Formula	Case	Method	Remark	Isotropic ¹³C hyperfine coupling a [MHz]	Axial ¹³C hyperfine coupling b (A∥ = a + 2b) [MHz]	Net spin on the atom (in its Voronoi cell) [electrons]
3C-SiC	Ir$_{\mathrm{Si}}$, 3C polytype, charge 0, spin 1/2, about Cs symmetry, nucleus: C with 4 Si at 1.88 to 1.89 Å, 4.77 Å from the atom with the most spin, mean of 2 alike, the 2nd highest in isotropic coupling's size of 4 such	DD-PBE0 on HSE06 geometries	probably depends on the cell's size	14.0	0.79	0.009